Simulation summary

DFT-HSE06 run on cubic indium germanate, +2.4% uniaxial strain parallel to [110] finished: theoretical band gap = 3.08 eV; vs measured: unstrained In2Ge2O7 (C2/m): band gap 4.43 eV
DFT (LDA) run on Sr2Fe3O5 (No. 65), at the lattice parameters of Sr2Cu3O5 finished: theoretical band gap = 0.00 eV